Computed values

| Formula | Method | Remark | Thermodynamic threshold (T = 0 K) [eV] |
|---|---|---|---|
| the gas-phase dissociative electron attachment e⁻ + MoSCl → MoS⁻ + Cl | PBE0-D3(BJ)//ωB97X-D3(BJ) | not checked against measurements | 2.83 |
| dissociative electron attachment to gas-phase AlH(PH3) yielding H⁻ and Al(PH3) | PBE0-D3(BJ)//ωB97X-D3(BJ) | not checked against measurements | 2.21 |